Q: What does HSE06 give for a defect pair of Fe substituting for Ga and H at an interstitial site (Fe_Ga–Hᵢ) in beta-Ga₂O₃ (No. 12) (charge +1, spin 5/2, on the Ga site with 6 O at a mean 2.00 Å, about Cs symmetry, nucleus: Ga with 4 O at 1.83 to 1.85 Å, 3.31 Å from the atom with the most spin, mean of 2 alike)?
A: The ⁶⁹Ga nuclear quadrupole coupling eQV_zz/h is 14.9 MHz, the η_EFG is 0.46, the Voronoi atomic spin population ρ is 0.006 electrons, the N_s↑ − N_s↓ in the atom's PAW sphere is 0.002 electrons, the l = 1 component of the spin population in the atom's PAW sphere is 0.003 electrons and the N_d↑ − N_d↓ in the atom's PAW sphere is 0.003 electrons.

Task: estimate the HSE06 result for Ge substituting for N (Ge_N) in wurtzite GaN (charge +2, spin 3/2, about C3v symmetry, nucleus: Ga with 4 N at 1.95 to 1.96 Å, 3.31 Å from the atom with the most spin).
Answer: ⁶⁹Ga nuclear quadrupole coupling eQV_zz/h -4.08 MHz, η_EFG 0.00, Voronoi atomic spin population ρ 0.001 electrons, N_s↑ − N_s↓ in the atom's PAW sphere -0.001 electrons, l = 1 component of the spin population in the atom's PAW sphere -0.002 electrons and N_d↑ − N_d↓ in the atom's PAW sphere 0.001 electrons